{"compound": "amorphous Ga-Zn oxide (Ga:Zn = 1:5)", "system": "Zn atom (bonded to 5 O; 3.60 Å from the defect) at an O vacancy holding one H (charge +1; as H on metal; the missing O was bonded to 4 Zn; nearest metals Zn at 1.9 Å, Zn at 2.0 Å, Zn at 2.0 Å, Zn at 2.4 Å and Zn at 3.1 Å)", "method": "HSE06 on r2SCAN geometries", "remark": "such values missed their lab check; a learned potential made the glass", "C_Q (e²qQ/h) of ⁶⁷Zn [MHz]": 18.4}
{"compound": "amorphous In-Zn oxide (In:Zn = 1:2)", "system": "Zn atom (bonded to 4 O; to 5 O without the defect; 2.49 Å from the defect) at interstitial H (charge +1; as a hydroxyl; nearest metals Zn at 2.3 Å, Zn at 2.5 Å, Zn at 2.5 Å, In at 2.6 Å and Zn at 2.7 Å)", "method": "DFT-r2SCAN", "remark": "such values missed their lab check; a learned potential made the glass", "C_Q (e²qQ/h) of ⁶⁷Zn [MHz]": 22.5, "quadrupole asymmetry parameter η": 0.44}
{"compound": "In-Zn-O in the amorphous phase (In:Zn at. ratio 1:5)", "system": "Zn atom (neighbours O at 2.00, 2.02 and 2.08 Å; H at 1.67 Å; nearest metal Zn at 2.58 Å; 1.67 Å from the defect) at an O vacancy holding one H (charge -1; as H on metal; the missing O was bonded to 4 Zn; nearest metals Zn at 1.7 Å, Zn at 1.8 Å, Zn at 1.9 Å, Zn at 2.1 Å and Zn at 3.2 Å)", "method": "HSE06 on r2SCAN geometries", "remark": "such values missed their lab check; a learned potential made the glass; it may ionize in a larger cell; metals trap two of the electrons, and in HSE06 such forms are almost never as stable as charge +1", "C_Q (e²qQ/h) of ⁶⁷Zn [MHz]": -9.3, "quadrupole asymmetry parameter η": 0.53}
{"compound": "Ga-Zn-O in the amorphous phase (Ga:Zn at. ratio 1:1)", "system": "Zn atom (neighbours O at 2.07, 2.10, 2.10 and 2.27 Å; H at 1.66 Å; nearest metal Ga at 3.04 Å; 1.66 Å from the defect) at interstitial H (charge -1; as H on metal; nearest metals Zn at 1.7 Å, Zn at 1.7 Å, Ga at 3.1 Å, Ga at 3.2 Å and Ga at 3.4 Å)", "method": "HSE06 on r2SCAN geometries", "remark": "such values missed their lab check; a learned potential made the glass; usually not the lowest form at this charge", "C_Q (e²qQ/h) of ⁶⁷Zn [MHz]": -13.3, "quadrupole asymmetry parameter η": 0.38}